Computed values

1. TiNb2WAl12 (Cmm2, orthorhombic): optB88-vdW density of states within about 0.4 eV of the Fermi energy 0.208 states/eV per atom
2. Ti8ZnSb2 (C2/m, monoclinic): DFT (PBEsol) density of states within about 0.4 eV of the Fermi energy 1.140 states/eV per atom
3. Sc2V3O8 (C2/m, monoclinic): DFT (r2SCAN) volume 10.9 Å3/atom
4. VCrRuGa (F-43m), (110) surface, 6.3 Å film: DFT (PBEsol) (remark: doubtful) electron work function 4.68 eV